Within PBEsol on rescaled r2SCAN geometries, Cl bound to the C vacancy in tungsten semicarbide (W2C) (space group No. 162) (energetically preferred site on the C sublattice) (remark: not checked against measurements; includes the vacancy's move to another kind of site) is found to have a log10 of the vacancy-to-host-atom ratio at which half of the chlorine is trapped at 100 °C of -11.7, a log10 of the vacancy-to-host-atom ratio at which half of the chlorine is trapped at 400 °C of -6.8 and a log10 of the vacancy-to-host-atom ratio at which half of the chlorine is trapped at 800 °C of -4.6.